DFT results

alpha-quartz silica (P3_221), Mg_Si-H_i complex, net spin moment: 1 μB for charge -2, 0 μB for charge -3 | HISS (remark: one charge is never the lowest (negative U); the pair isn't bound at some charges; an unsure charge correction; one vibration describes it poorly; such barriers missed their lab check, and real ones can be far lower) | classical barrier to electron trapping by the defect in charge state -2, from configuration-coordinate curves: 0.77 eV | ΔEb for e⁻ capture (Marcus), initial charge state -2: 0.16 eV | Marcus activation energy for hole capture by the defect in charge state -3: 1.00 eV
hexagonal gallium nitride, As_N-H_i complex, N↑ − N↓ equivalent to 1 μB at q = 0 and 0 μB at q = -1, higher-lying local minimum at q = 0 | HISS (remark: one charge is never the lowest (negative U); such barriers missed their lab check, and real ones can be far lower) | classical barrier to electron trapping by the defect in charge state 0, from configuration-coordinate curves: 0.15 eV | ΔEb for e⁻ capture (Marcus), initial charge state 0: 0.38 eV
bixbyite In2O3 (Ia-3), vanadium (V, which isn't a vacancy) on In's site, on the In site with 6 O neighbours at a mean 2.19 Å, net spin 0 μB at charge +2 and 1 μB at charge +1 | HISS (remark: the host also self-traps holes; such barriers missed their lab check, and real ones can be far lower) | classical barrier to hole trapping by the defect in charge state +1, from configuration-coordinate curves: 0.05 eV | Marcus activation energy for hole capture by the defect in charge state +1: 0.02 eV
β-silicon nitride, Ti_Si center, net spin moment: 0 μB for charge 0, 1 μB for charge -1 | DD-r²SCAN (remark: such barriers missed their lab check, and real ones can be far lower) | classical barrier to electron trapping by the defect in charge state 0, from configuration-coordinate curves: 1.64 eV | ΔEb for e⁻ capture (Marcus), initial charge state 0: 1.40 eV
IGZO (P2/m), Mg_Zn-V_O complex, cations ordered, O site, first shell of 3 In + 1 Zn with mean distance 2.12 Å, m_tot = 1 μB at q = +1 and 0 μB at q = 0, metastable (not lowest-energy) state at q = 0 | DFT-r2SCAN (remark: one charge is never the lowest (negative U); the pair isn't bound at some charges; such barriers missed their lab check, and real ones can be far lower) | classical barrier to electron trapping by the defect in charge state +1, from configuration-coordinate curves: 0.10 eV | ΔEb for e⁻ capture (Marcus), initial charge state +1: 0.10 eV | classical barrier to hole trapping by the defect in charge state 0, from configuration-coordinate curves: 0.17 eV | Marcus activation energy for hole capture by the defect in charge state 0: 0.23 eV
monoclinic hafnium oxide, vanadium atom occupying a Hf lattice site, net spin moment: 2 μB for charge -1, 3 μB for charge -2 | HISS (remark: such barriers missed their lab check, and real ones can be far lower) | classical barrier to electron trapping by the defect in charge state -1, from configuration-coordinate curves: 0.01 eV | ΔEb for e⁻ capture (Marcus), initial charge state -1: 0.02 eV
monoclinic ZrO2 (P21/c), Rh on Zr's site, net spin 3 μB at charge +2 and 2 μB at charge +1 | HISS (remark: the same atoms are lower as another defect; the carrier changes its orbital on the way; the host also self-traps holes; such barriers missed their lab check, and real ones can be far lower) | classical barrier to hole trapping by the defect in charge state +1, from configuration-coordinate curves: 0.03 eV | Marcus activation energy for hole capture by the defect in charge state +1: 0.02 eV
diamond cubic silicon (Fd-3m), S_Si-Cl_i complex, net spin moment: 0 μB for charge +1, 1 μB for charge 0 | DFT-r2SCAN (remark: it has rearranged away from the named sites; one vibration describes it poorly; from an extrapolated curve; such barriers missed their lab check, and real ones can be far lower) | classical barrier to electron trapping by the defect in charge state +1, from configuration-coordinate curves: 0.03 eV | ΔEb for e⁻ capture (Marcus), initial charge state +1: 0.03 eV
4H-silicon carbide, Pd_Si center, Si(h) site, total magnetization 3 μ_B (q = -1) and 2 μ_B (q = -2) | DFT-HSE06 (remark: from an extrapolated curve; such barriers missed their lab check, and real ones can be far lower) | classical barrier to electron trapping by the defect in charge state -1, from configuration-coordinate curves: 0.10 eV
zinc-blende SiGe, C_Si-V_Si complex, ordered alloy, total magnetic moment 1 μB for q = +1 and 0 μB for q = 0 | DFT-r2SCAN (remark: the same atoms are lower as another defect; the spin is unsure; may be a broken-symmetry spin state; one charge would lose its carrier to a band; the carrier changes its orbital on the way; from an extrapolated curve; such barriers missed their lab check, and real ones can be far lower) | classical barrier to hole trapping by the defect in charge state 0, from configuration-coordinate curves: 0.05 eV